Computed values

Formula, Theory, Remark, Result
cubic MgO(100) deposited on hexagonal CuI(10-10), r2SCAN+rVV10, -, work of separation 0.237 J/m²; shortest distance across 2.00 Å; interface dipole -0.426 eV
trigonal SiO2(01-11) deposited on tetragonal MnF2(100), r2SCAN+rVV10, -, work of separation 0.595 J/m²; shortest distance across 1.63 Å; interface dipole -0.554 eV
"cubic Ir(100) deposited on cubic TiIr3(100), lattice match 2", r2SCAN+rVV10, -, work of separation 7.66 J/m²; shortest distance across 2.72 Å; contact potential 0.557 eV
Fm-3m Cu(100) on P63/mmc NiSb(10-10), r2SCAN+rVV10, -, work of separation 1.93 J/m²; shortest distance across 2.49 Å; contact potential -0.178 eV
"tetragonal Ba2Nb5O9(001) deposited on cubic InAs(100), lattice match 2", r2SCAN+rVV10, this method failed a lab check: work of separation, work of separation 1.12 J/m²
monoclinic Te2O5(001) deposited on hexagonal GaN(10-10), r2SCAN+rVV10, -, work of separation 1.35 J/m²; shortest distance across 1.87 Å; interface dipole 0.969 eV
cubic CaF2(111) deposited on monoclinic Nb2O5(111), r2SCAN+rVV10, -, work of separation 0.970 J/m²; shortest distance across 2.11 Å; interface dipole -0.579 eV
"P42/mnm MgF2(101) on P-31m SrSb2O6(10-11), fit 2", r2SCAN+rVV10, -, work of separation 0.869 J/m²; shortest distance across 2.03 Å; interface dipole 0.368 eV